Simulation summary

Ti12Tl5C8 [P-6m2, no. 187]
functional: r²SCAN
formation enthalpy: -0.76 eV atom⁻¹

La2Pd4Zn3 [Cmce, no. 64]
functional: r²SCAN
formation enthalpy: -0.73 eV atom⁻¹

Y2TaAlC2 [P63/mmc, no. 194]
functional: r²SCAN
bulk modulus B: 120 GPa

Ti4Co7Si4 [R3m]
functional: r²SCAN
computed VBM–CBM gap: 0.00 eV

Sr3PI3 [I4132, no. 214]
functional: r2SCAN+U, at the ground state's structure
estimated depth of the Ce³⁺ 5d level below the conduction band edge: 0.54 eV

cubic BaSnO3 [Pm-3m, no. 221]
functional: B3LYP
formation enthalpy: -2.28 eV atom⁻¹

Mg8SbP3N12 [Cm]
functional: HSE06
computed VBM–CBM gap: 3.90 eV

Sb(N3)3 [R-3, no. 148], (10-14) surface
functional: r2SCAN+rVV10
surface energy γ: 0.20 J/m2